First-principles data

r²SCAN gives B4 Co2 Mo1 (Immm) (remark: not checked against measurements) a Mo d-orbital share of the PDOS at EF of 23 %, a Co p contribution to the projected density of states at the Fermi level of 1 %, a Co d-orbital share of the PDOS at EF of 59 %, a B-s fraction of the projected DOS at the Fermi energy of 1 % and a B p contribution to the projected density of states at the Fermi level of 15 %.